Relaxed structures from a DFT study of the etch step CH3Cl(g) → CH3 (on 1 Al and 2 Ru) + Cl (on 2 Ru) (CH3Cl breaking its C-Cl bond) on bare RuAl(110)

They can include metastable forms and reference structures, such as a clean host or a free molecule. Learned potentials proposed many of the starting structures, and made any amorphous part.

A slab (Al32CClH3Ru32, net moment 0.1 μB), relaxed in r2SCAN+rVV10 with the first 32 atoms held:
69
Lattice="11.9071 0 0 -5.9535 8.4196 0 0 0 22.5" pbc="T T F"
Al 1.488 0 6
Al 4.465 0 6
Al 7.442 0 6
Al 10.419 0 6
Ru 0 2.105 6
Ru 2.977 2.105 6
Ru 5.954 2.105 6
Ru 8.93 2.105 6
Al -1.488 4.21 6
Al 1.488 4.21 6
Al 4.465 4.21 6
Al 7.442 4.21 6
Ru -2.977 6.315 6
Ru 0 6.315 6
Ru 2.977 6.315 6
Ru 5.954 6.315 6
Ru 0 0 8.105
Ru 2.977 0 8.105
Ru 5.954 0 8.105
Ru 8.93 0 8.105
Al -1.488 2.105 8.105
Al 1.488 2.105 8.105
Al 4.465 2.105 8.105
Al 7.442 2.105 8.105
Ru -2.977 4.21 8.105
Ru 0 4.21 8.105
Ru 2.977 4.21 8.105
Ru 5.954 4.21 8.105
Al -4.465 6.315 8.105
Al -1.488 6.315 8.105
Al 1.488 6.315 8.105
Al 4.465 6.315 8.105
Al 4.463 0.004 10.188
Al 7.444 0.004 10.188
Ru 0 2.104 10.194
Ru 2.971 2.109 10.191
Ru 5.952 2.113 10.195
Ru 8.937 2.109 10.189
Al -1.484 4.21 10.185
Al 1.485 4.209 10.183
Al 4.474 4.21 10.217
Al 7.432 4.21 10.215
Ru -2.97 6.31 10.19
Ru 0.001 6.315 10.195
Ru 2.971 6.309 10.192
Ru 5.952 6.306 10.196
Al -4.463 8.415 10.188
Al 4.463 8.415 10.187
Ru 2.978 -0.001 12.294
Ru 5.952 0.006 12.284
Ru 8.933 0.001 12.294
Al -1.484 2.099 12.285
Al 1.485 2.092 12.286
Al 4.456 2.111 12.267
Al 7.449 2.104 12.254
Ru -2.945 4.212 12.284
Ru 0.006 4.21 12.296
Ru 2.939 4.21 12.288
Al -4.458 6.314 12.26
Al -1.483 6.323 12.287
Al 1.485 6.328 12.288
Al 4.458 6.308 12.269
Ru 5.952 8.417 12.283
Ru 5.96 4.208 12.411
Cl 5.903 4.221 14.881
H 8.224 4.629 15.096
H 7.809 2.906 15.379
C 7.539 3.938 15.587
H 7.462 4.131 16.654

A slab (Al32CClH3Ru32), relaxed in r2SCAN+rVV10 with the first 32 atoms held:
69
Lattice="11.9071 0 0 -5.9535 8.4196 0 0 0 22.5" pbc="T T F"
Al 1.488 0 6
Al 4.465 0 6
Al 7.442 0 6
Al 10.419 0 6
Ru 0 2.105 6
Ru 2.977 2.105 6
Ru 5.954 2.105 6
Ru 8.93 2.105 6
Al -1.488 4.21 6
Al 1.488 4.21 6
Al 4.465 4.21 6
Al 7.442 4.21 6
Ru -2.977 6.315 6
Ru 0 6.315 6
Ru 2.977 6.315 6
Ru 5.954 6.315 6
Ru 0 0 8.105
Ru 2.977 0 8.105
Ru 5.954 0 8.105
Ru 8.93 0 8.105
Al -1.488 2.105 8.105
Al 1.488 2.105 8.105
Al 4.465 2.105 8.105
Al 7.442 2.105 8.105
Ru -2.977 4.21 8.105
Ru 0 4.21 8.105
Ru 2.977 4.21 8.105
Ru 5.954 4.21 8.105
Al -4.465 6.315 8.105
Al -1.488 6.315 8.105
Al 1.488 6.315 8.105
Al 4.465 6.315 8.105
Al 1.489 0 10.181
Al 7.442 0 10.181
Al 10.419 0.007 10.191
Ru 0.001 2.112 10.2
Ru 2.969 2.108 10.181
Ru 5.961 2.107 10.183
Ru 8.929 2.112 10.2
Al -1.488 4.21 10.181
Al 1.503 4.212 10.212
Al 4.466 4.211 10.21
Al 7.426 4.212 10.212
Ru -2.977 6.308 10.198
Ru 0 6.309 10.199
Ru 2.971 6.313 10.185
Ru 5.959 6.314 10.185
Al -1.489 8.414 10.19
Al 4.465 2.019 12.193
Al 4.466 6.4 12.212
Ru 0.032 0.022 12.287
Ru 8.898 0.022 12.288
Al 1.513 2.138 12.291
Al 7.418 2.138 12.291
Al 10.419 2.093 12.297
Ru -2.958 4.208 12.296
Ru -0.017 4.208 12.297
Al -1.489 6.325 12.293
Al 1.508 6.281 12.288
Al 7.423 6.281 12.287
Ru -3.006 8.401 12.29
Ru 0.03 8.4 12.289
Ru 3.042 4.212 12.362
Ru 5.89 4.213 12.361
Cl 4.459 4.244 14.644
H 5.335 2.177 15.413
H 3.541 2.228 15.495
C 4.465 2.76 15.701
H 4.521 3.112 16.727

A slab (Al32CClH3Ru32, net moment 0.5 μB), relaxed in r2SCAN+rVV10 with the first 32 atoms held:
69
Lattice="11.9071 0 0 -5.9535 8.4196 0 0 0 22.5" pbc="T T F"
Al 1.488 0 6
Al 4.465 0 6
Al 7.442 0 6
Al 10.419 0 6
Ru 0 2.105 6
Ru 2.977 2.105 6
Ru 5.954 2.105 6
Ru 8.93 2.105 6
Al -1.488 4.21 6
Al 1.488 4.21 6
Al 4.465 4.21 6
Al 7.442 4.21 6
Ru -2.977 6.315 6
Ru 0 6.315 6
Ru 2.977 6.315 6
Ru 5.954 6.315 6
Ru 0 0 8.105
Ru 2.977 0 8.105
Ru 5.954 0 8.105
Ru 8.93 0 8.105
Al -1.488 2.105 8.105
Al 1.488 2.105 8.105
Al 4.465 2.105 8.105
Al 7.442 2.105 8.105
Ru -2.977 4.21 8.105
Ru 0 4.21 8.105
Ru 2.977 4.21 8.105
Ru 5.954 4.21 8.105
Al -4.465 6.315 8.105
Al -1.488 6.315 8.105
Al 1.488 6.315 8.105
Al 4.465 6.315 8.105
Al 7.439 0.005 10.218
Al 10.411 0.005 10.184
Ru 0 2.106 10.19
Ru 2.973 2.102 10.185
Ru 5.953 2.103 10.184
Ru 8.935 2.108 10.185
Al -1.494 4.212 10.183
Al 1.502 4.204 10.184
Al 4.466 4.2 10.227
Al 7.427 4.213 10.19
Ru -2.976 6.312 10.197
Ru 0.003 6.308 10.197
Ru 2.979 6.313 10.207
Ru 5.947 6.317 10.203
Al -4.459 8.415 10.183
Al -1.479 8.412 10.19
Al 4.487 2.041 12.241
Al 7.419 2.153 12.239
Ru 0.004 0.062 12.269
Al 1.526 2.099 12.279
Al 10.382 2.127 12.284
Ru 0.01 4.173 12.269
Ru 2.982 4.158 12.35
Ru 8.914 4.229 12.279
Al -1.474 6.295 12.299
Al 1.493 6.269 12.262
Al 7.424 6.339 12.29
Al 4.463 6.429 12.269
Ru -2.968 8.404 12.28
Ru 8.912 0.044 12.351
Ru 5.931 4.191 12.36
Ru 0.026 8.403 12.366
C 1.538 7.703 13.956
Cl 4.41 5.009 14.191
H 2.453 8.26 14.315
H 0.676 8.266 14.393
H 1.564 6.741 14.488

A slab (Al32CClH3Ru32, net moment 0.1 μB), relaxed in r2SCAN+rVV10 with the first 32 atoms held:
69
Lattice="11.9071 0 0 -5.9535 8.4196 0 0 0 22.5" pbc="T T F"
Al 1.488 0 6
Al 4.465 0 6
Al 7.442 0 6
Al 10.419 0 6
Ru 0 2.105 6
Ru 2.977 2.105 6
Ru 5.954 2.105 6
Ru 8.93 2.105 6
Al -1.488 4.21 6
Al 1.488 4.21 6
Al 4.465 4.21 6
Al 7.442 4.21 6
Ru -2.977 6.315 6
Ru 0 6.315 6
Ru 2.977 6.315 6
Ru 5.954 6.315 6
Ru 0 0 8.105
Ru 2.977 0 8.105
Ru 5.954 0 8.105
Ru 8.93 0 8.105
Al -1.488 2.105 8.105
Al 1.488 2.105 8.105
Al 4.465 2.105 8.105
Al 7.442 2.105 8.105
Ru -2.977 4.21 8.105
Ru 0 4.21 8.105
Ru 2.977 4.21 8.105
Ru 5.954 4.21 8.105
Al -4.465 6.315 8.105
Al -1.488 6.315 8.105
Al 1.488 6.315 8.105
Al 4.465 6.315 8.105
Al 1.486 0.004 10.188
Al 4.467 0.004 10.188
Ru -0.006 2.109 10.191
Ru 2.975 2.113 10.195
Ru 5.96 2.109 10.189
Ru 8.93 2.104 10.194
Al -1.491 4.209 10.183
Al 1.497 4.21 10.217
Al 4.455 4.21 10.214
Al 7.446 4.21 10.185
Ru -2.976 6.315 10.195
Ru -0.006 6.31 10.192
Ru 2.976 6.306 10.196
Ru 5.96 6.31 10.19
Al 1.486 8.415 10.187
Al 4.467 8.415 10.188
Ru 2.975 0.006 12.284
Ru 5.957 0.001 12.294
Al 1.479 2.111 12.267
Al 4.473 2.104 12.254
Al 7.446 2.099 12.285
Al 10.415 2.092 12.286
Ru -2.971 4.21 12.295
Ru -0.038 4.21 12.289
Ru 5.986 4.212 12.284
Al -4.46 6.322 12.287
Al -1.492 6.329 12.287
Al 1.481 6.307 12.269
Al 4.472 6.314 12.26
Ru -5.952 8.419 12.293
Ru 2.974 8.417 12.283
Ru 2.983 4.208 12.411
Cl 2.928 4.22 14.881
H 5.248 4.629 15.093
H 4.833 2.909 15.387
C 4.563 3.942 15.589
H 4.486 4.141 16.654

A slab (Al32CClH3Ru32, net moment 0.1 μB), relaxed in r2SCAN+rVV10 with the first 32 atoms held:
69
Lattice="11.9071 0 0 -5.9535 8.4196 0 0 0 22.5" pbc="T T F"
Al 1.488 0 6
Al 4.465 0 6
Al 7.442 0 6
Al 10.419 0 6
Ru 0 2.105 6
Ru 2.977 2.105 6
Ru 5.954 2.105 6
Ru 8.93 2.105 6
Al -1.488 4.21 6
Al 1.488 4.21 6
Al 4.465 4.21 6
Al 7.442 4.21 6
Ru -2.977 6.315 6
Ru 0 6.315 6
Ru 2.977 6.315 6
Ru 5.954 6.315 6
Ru 0 0 8.105
Ru 2.977 0 8.105
Ru 5.954 0 8.105
Ru 8.93 0 8.105
Al -1.488 2.105 8.105
Al 1.488 2.105 8.105
Al 4.465 2.105 8.105
Al 7.442 2.105 8.105
Ru -2.977 4.21 8.105
Ru 0 4.21 8.105
Ru 2.977 4.21 8.105
Ru 5.954 4.21 8.105
Al -4.465 6.315 8.105
Al -1.488 6.315 8.105
Al 1.488 6.315 8.105
Al 4.465 6.315 8.105
Al 1.487 0.004 10.189
Al 4.467 0.004 10.188
Ru -0.007 2.109 10.189
Ru 2.979 2.113 10.195
Ru 5.959 2.109 10.191
Ru 8.93 2.105 10.194
Al -1.492 4.21 10.185
Al 1.499 4.21 10.215
Al 4.456 4.21 10.218
Al 7.444 4.21 10.182
Ru -2.977 6.315 10.195
Ru -0.006 6.31 10.19
Ru 2.978 6.306 10.196
Ru 5.959 6.31 10.192
Al 1.486 8.415 10.188
Al 4.467 8.415 10.187
Ru 2.98 0.006 12.284
Ru 11.902 0.001 12.293
Al 1.481 2.103 12.254
Al 4.475 2.111 12.267
Al 7.445 2.092 12.286
Al 10.414 2.1 12.285
Ru -0.032 4.211 12.284
Ru 5.991 4.211 12.288
Ru 8.923 4.211 12.295
Al -4.462 6.331 12.288
Al -1.493 6.321 12.288
Al 1.482 6.315 12.258
Al 4.472 6.307 12.268
Ru -0.002 8.418 12.293
Ru 2.979 8.417 12.283
Ru 2.97 4.208 12.41
Cl 3.016 4.237 14.881
H 0.685 4.612 15.056
H 1.128 2.911 15.413
C 1.377 3.955 15.582
H 1.437 4.193 16.641

A slab (Al32CClH3Ru32, net moment 0.1 μB), relaxed in r2SCAN+rVV10 with the first 32 atoms held:
69
Lattice="11.9071 0 0 -5.9535 8.4196 0 0 0 22.5" pbc="T T F"
Al 1.488 0 6
Al 4.465 0 6
Al 7.442 0 6
Al 10.419 0 6
Ru 0 2.105 6
Ru 2.977 2.105 6
Ru 5.954 2.105 6
Ru 8.93 2.105 6
Al -1.488 4.21 6
Al 1.488 4.21 6
Al 4.465 4.21 6
Al 7.442 4.21 6
Ru -2.977 6.315 6
Ru 0 6.315 6
Ru 2.977 6.315 6
Ru 5.954 6.315 6
Ru 0 0 8.105
Ru 2.977 0 8.105
Ru 5.954 0 8.105
Ru 8.93 0 8.105
Al -1.488 2.105 8.105
Al 1.488 2.105 8.105
Al 4.465 2.105 8.105
Al 7.442 2.105 8.105
Ru -2.977 4.21 8.105
Ru 0 4.21 8.105
Ru 2.977 4.21 8.105
Ru 5.954 4.21 8.105
Al -4.465 6.315 8.105
Al -1.488 6.315 8.105
Al 1.488 6.315 8.105
Al 4.465 6.315 8.105
Al 4.464 0.004 10.187
Al 7.444 0.004 10.189
Ru 0 2.104 10.195
Ru 2.971 2.108 10.192
Ru 5.951 2.113 10.196
Ru 8.937 2.109 10.19
Al -1.484 4.21 10.186
Al 1.486 4.209 10.182
Al 4.473 4.209 10.217
Al 7.431 4.21 10.215
Ru -2.97 6.311 10.19
Ru 0.001 6.314 10.193
Ru 2.971 6.31 10.191
Ru 5.952 6.307 10.196
Al -4.463 8.415 10.188
Al 4.462 8.415 10.187
Ru 5.95 0.007 12.284
Ru 8.934 0.001 12.294
Al -1.484 2.099 12.286
Al 1.486 2.09 12.286
Al 4.457 2.113 12.269
Al 7.449 2.104 12.256
Ru -2.945 4.212 12.285
Ru 0.008 4.209 12.295
Ru 2.937 4.211 12.288
Al -4.459 6.314 12.256
Al -1.48 6.321 12.283
Al 1.484 6.331 12.285
Al 4.457 6.307 12.268
Ru -2.975 8.417 12.294
Ru 5.951 8.415 12.283
Ru 5.959 4.209 12.409
Cl 5.925 4.237 14.878
H 8.232 4.743 15.032
H 7.886 3.026 15.425
C 7.58 4.058 15.574
H 7.51 4.314 16.627
